| compound | symmetry | method | density of states within about 0.2 eV of the Fermi energy [states/eV per atom] | mean Fermi speed [10⁵ m/s] |
|---|---|---|---|---|
| intermetallic HfTiZnIn | P4mm | r²SCAN | 0.945 | 2.648 |